Within r²SCAN, the (100) face of monoclinic Sr6Y2Al4O15 in C2 (O termination above O and SrYO, from the bulk band edges) is found to have an ionisation energy of 6.1 eV.

Mg on Sn's site in MgCdSn2As4 in I-4 (site 2b at 0 0 0.5) was studied in r2SCAN+rVV10 with HSE06 band edges (remark: further charges may be stable), where its unpaired electron count at charge 0 equals 0.00, its unpaired electron count at charge -1 equals 1 and its unpaired electron count at charge -2 equals 0.00.

Within r2SCAN+rVV10, the (011) face of triclinic C8H7NdO9 in P-1 (H termination above a half-occupied layer of H and O) is found to have an outward displacement of the outermost H atoms relative to the slab centre of 0.91 Å.

rhombohedral Gd6WO12 in R-3 was studied in r²SCAN, where its calculated VBM–CBM gap equals 3.3 eV.

Within r2SCAN with HSE06 band edges, the point defect Al_Sc in orthorhombic perovskite scandium aluminate (remark: further charges may be stable) is found to have a trap level E_t − E_v (0/1+) of 0.71 eV and a donor ionization energy (0/1+) of 5.86 eV.

Within HSE06, Eu on Ba's site in tetragonal BaTiO3 in P4mm (remark: By its imaginary polar vibration the perfect crystal would distort at 0 K, and these numbers are for the undistorted form) is found to have an emission bandwidth at room temperature for hole capture by a center of charge 0 of 0.60 eV.

Within r2SCAN+rVV10 with HSE06 band edges, the point defect Mo_Te in 3R-molybdenum ditelluride (at (0, 0, 0.42), Wyckoff 3a) is found to have a ZPL energy for hole capture by the -1 charge state of 0.76 eV, a lattice reorganization energy λ (h⁺ capture, initial q = -1) of 0.07 eV, a luminescence band maximum for radiative capture of a hole by the defect with charge -1 of 0.69 eV and an emission bandwidth at room temperature for hole capture by a center of charge -1 of 0.14 eV.

Within r2SCAN+rVV10 with HSE06 band edges, the point defect La_Ba in orthorhombic BaSc2Te4 in Pnma (defect formation energy minimized over growth conditions) is found to have an energy of formation for net charge +1 with the electron chemical potential at the VBM of -0.87 eV and an energy of formation for net charge 0 with the electron chemical potential at the VBM of 0.15 eV.

Within r2SCAN with HSE06 band edges, the point defect Zr_Sc in orthorhombic scandium molybdate (Sc2Mo3O12) in Pbcn (defect formation energy minimized over growth conditions) (remark: further charges may be stable) is found to have an energy of formation for net charge +1 with the electron chemical potential at the VBM of -3.29 eV and an energy of formation for net charge 0 with the electron chemical potential at the VBM of 0.66 eV.

Within r²SCAN, the (10-11) surface of BaAl2Si2O8 in P-3 (ending in AlO over O) is found to have a calculated energy gap at the surface of 4.33 eV.

tetragonal Sr-122 (SrFe2As2) in I4/mmm was studied in r²SCAN, where its magnetization M equals 0.0 μB/atom.

The point defect K_Ba in orthorhombic BaThBr6 in Pmma was studied in r2SCAN+rVV10 with HSE06 band edges (remark: further charges may be stable), where its luminescence band width at room temperature for capture of an electron by the defect with charge 0 equals 0.57 eV.